MgHfAu2 in Fm-3m | DFT-LDA | electronic DOS in a window of about ±0.2 eV centered on the Fermi energy: 0.478 states/eV per atom | average Fermi velocity: 6.697 10⁵ m/s
SnGe3 in R3m, -0.5% biaxial strain in the (0001) plane | GFN1-xTB (tight binding) | atomic volume: 26.0 Å³ per atom